1. barium tungsten fluoride BaWF7 (P21/c, #14): HSE06 calculated E_gap 2.20 eV
2. calcium cobalt nitride CaCo2N2 (I4/mcm, #140): HSE06 calculated E_gap 0.00 eV
3. CuFeI2Cl2 (P1, #1): r2SCAN+U+rVV10 calculated E_gap 0.90 eV
4. rubidium sulfide Rb2S2 (P-62m, #189): HSE06 calculated E_gap 2.68 eV
5. Ba-Al compound Ba5Al (P4/mmm, #123): r2SCAN calculated E_gap 0.00 eV
6. K4HI2Cl (P2/m, #10): r2SCAN+rVV10 calculated E_gap 4.19 eV
7. Fe3NiAs8 (P2/m): HSE06 calculated E_gap 0.00 eV
8. Sr(N3)Cl (P21/m, #11): r2SCAN calculated E_gap 4.71 eV
9. Lu2CI2 (P-3m1): HSE06 calculated E_gap 1.06 eV
10. holmium osmium germanide Ho2OsGe2 (C2/m, #12): r2SCAN (remark: 4f levels left out) calculated E_gap 0.00 eV
11. europium zinc nickel oxide Eu2ZnNiO6 (P21/c, #14): HSE06 calculated E_gap 2.40 eV
12. strontium silver oxide SrAg2O2 (I41/amd, #141): r2SCAN calculated E_gap 1.79 eV
13. C13H21Cl2Ir (P-1, #2): HSE06 calculated E_gap 3.84 eV
14. Sc2Se3 (P-31c): HSE06 calculated E_gap 1.80 eV; vs lab value: Sc2Se3 (Fddd): band gap 2.13 eV
15. aluminum phosphide AlP (P42/mnm, #136): r2SCAN calculated E_gap 2.16 eV; vs lab value: AlP (F-43m): band gap 2.52 eV
16. Y-Hf-Co compound YHfCo2 (P4/mmm, #123): r2SCAN calculated E_gap 0.00 eV